First-principles data

formula  symmetry  theory  result
tetragonal PaI4Cl  I4/m  r2SCAN+rVV10  field gradient Vzz (Pa) 18.8 ×10²¹ V/m²; field gradient's asymmetry (Pa) 0.00; field gradient Vzz (I) 11.3 ×10²¹ V/m²; field gradient's asymmetry (I) 0.89; quadrupole coupling size (I) 189 MHz; highest NQR line (I) 50.8 MHz
tetragonal NH4TcO4  I4_1/a  r2SCAN+rVV10  field gradient Vzz (O) 3.66 ×10²¹ V/m²; field gradient's asymmetry (O) 0.06; quadrupole coupling size (O) 2.26 MHz; highest NQR line (O) 0.678 MHz
orthorhombic YMg4Ir  Pmma  r2SCAN  field gradient Vzz (Y) 6.00 ×10²¹ V/m²; field gradient's asymmetry (Y) 0.62
monoclinic CrRuRh4  C2/m  r2SCAN  field gradient Vzz (Cr) 0.32 ×10²¹ V/m²; field gradient's asymmetry (Cr) 0.88; quadrupole coupling size (Cr) 1.15 MHz; highest NQR line (Cr) 0.644 MHz; field gradient Vzz (Ru) -2.35 ×10²¹ V/m²; field gradient's asymmetry (Ru) 0.07
Li2CoGeS4  Pc  r2SCAN  field gradient Vzz (Co) -1.52 ×10²¹ V/m²; field gradient's asymmetry (Co) 0.67; quadrupole coupling size (Co) 15.5 MHz; highest NQR line (Co) 3.16 MHz; field gradient Vzz (Ge) 0.46 ×10²¹ V/m²; field gradient's asymmetry (Ge) 0.75
hexagonal Nb3SeS3  P6_3/m  r2SCAN  field gradient Vzz (Nb) -4.93 ×10²¹ V/m²; field gradient's asymmetry (Nb) 0.54; quadrupole coupling size (Nb) 38.1 MHz; highest NQR line (Nb) 6.20 MHz; field gradient Vzz (Se) 1.62 ×10²¹ V/m²; field gradient's asymmetry (Se) 0.00
tetragonal Ba2ScMg3Sn4  P-4m2  r2SCAN  field gradient Vzz (Ba) -1.31 ×10²¹ V/m²; field gradient's asymmetry (Ba) 0.16; quadrupole coupling size (Ba) 7.45 MHz; highest NQR line (Ba) 3.74 MHz; field gradient Vzz (Sc) 0.60 ×10²¹ V/m²; field gradient's asymmetry (Sc) 0.00
tetragonal LaFeBN  P4/nmm  r2SCAN  field gradient Vzz (La) 3.01 ×10²¹ V/m²; field gradient's asymmetry (La) 0.00; quadrupole coupling size (La) 15.0 MHz; highest NQR line (La) 3.21 MHz; field gradient Vzz (Fe) -0.58 ×10²¹ V/m²; field gradient's asymmetry (Fe) 0.00